Q: What does DFT-PBE give for Al3GaS6 (space group R3) (+0.75% uniaxial strain parallel to [0001])?
A: The average transverse strain is -0.158 %.

Task: estimate the DFT-PBEsol result for Zr3Mo4CrN8 (space group P3m1) (+1.6% uniaxial strain parallel to [0001]) (remark: doubtful).
Answer: average transverse strain -0.485 %

Q: What does DFT-r2SCAN give for CsSnIBr2 perovskite (space group P4/mmm) (+1% uniaxial strain parallel to [110])?
A: The average transverse strain is -0.311 %.

Q: What does DFT-PBE give for lanthanum aluminum oxide (LaAlO3) (space group I4/mcm) (+3% uniaxial strain parallel to [001])?
A: The average transverse strain is -0.820 %.

Task: estimate the DFT-r2SCAN result for SnGe3 (space group P6_3mc) (+1.5% uniaxial strain parallel to [0001]).
Answer: average transverse strain -0.223 %

Q: What does DFT-PBE give for Sr2CaTi2O7 (space group I4mm) (+1.5% uniaxial strain parallel to [001])?
A: The average transverse strain is -0.374 %.

Q: What does DFT-PBEsol give for Si6C (space group R3m) (-1.5% uniaxial strain parallel to [11-20])?
A: The average transverse strain is 0.364 %.

Q: What does DFT-PBEsol give for Ga7P3Sb4 (space group R3m) (+2% uniaxial strain parallel to [0001])?
A: The average transverse strain is -0.382 %.

Q: What does PBE+D3(BJ) give for W2MoReS8 (space group P3m1) (-2.4% uniaxial strain parallel to [11-20])?
A: The average transverse strain is 0.418 %.

Q: What does DFT-PBE give for Co4Cu3Al7 (space group P3m1) (+1.6% uniaxial strain parallel to [11-20])?
A: The average transverse strain is -0.463 %.

Q: What does PBE+D3(BJ) give for WMoSSe3 (space group P3m1) (+0.8% uniaxial strain along [11-20])?
A: The average transverse strain is -0.143 %.

Task: estimate the rVV10 result for TaSn4S10 (space group P-3m1) (-0.8% uniaxial strain along [1-100]).
Answer: average transverse strain 0.231 %